Fe$_6$SnSi (space group No. 123) (uniaxially strained by +3.6% along [110], zero transverse strain) was studied in GGA-PBEsol, where its density of states N(E) averaged over approximately E$_F$ ± 0.2 eV equals 0.824 states/eV per atom, its spin polarization near E$_F$ equals -24.61 %, its maximum site-projected spin moment equals 2.617 μB and its stress along the uniaxial loading direction (positive for tension) equals 7.258 GPa. BaTiAs$_2$O$_8$ (space group No. 147) (+3% biaxial strain parallel to (0001)) was studied in GGA-PBEsol, where its ΔE vs. the undeformed cell equals 4.432 meV atom⁻¹ and its average of the two in-plane principal stresses (tension taken as positive) equals 1.728 GPa. Mg4Au3Sn (space group R-3m) was studied in GGA-PBEsol, where its calculated band gap equals 0.00 eV. Within GGA-PBEsol, Ca$_4$Ni$_4$Ga (space group No. 12) is found to have an average volume per atom of 19.7 Å^3/atom. Within rev-vdW-DF2, TiPt$_3$S$_3$Te$_4$Se (space group No. 8) (+0.8% biaxial strain parallel to (100)) is found to have a density of states N(E) averaged over approximately E$_F$ ± 0.4 eV of 0.324 states/eV per atom, a ΔE vs. the undeformed cell of 1.095 meV atom⁻¹ and an average of the two in-plane principal stresses (tension taken as positive) of 0.939 GPa. Within rev-vdW-DF2, Ti$_4$S$_2$Se$_5$Te (space group No. 156) is found to have a density of states N(E) averaged over approximately E$_F$ ± 0.4 eV of 0.428 states/eV per atom. SnNbMo$_2$S$_8$ (space group No. 187) was studied in r2SCAN+D3(BJ), where its formation energy from the elements equals -0.84 eV per atom. Within HSE, SrTiH4 (space group R-3m) (at 6 GPa) (remark: without LO-TO splitting) is found to have a highest-frequency Γ mode without LO–TO splitting of 1647 cm-1.